First-principles data

hybrid DFT (HSE06) run on SrRhO3 (P63/mmc, hexagonal) finished: energy of formation = -1.59 eV per atom
DFT (r2SCAN) run on PbCdSnTe3 (P3m1), +1.2% biaxial strain in the (0001) plane finished: strain normal to the (0001) plane = -1.297 %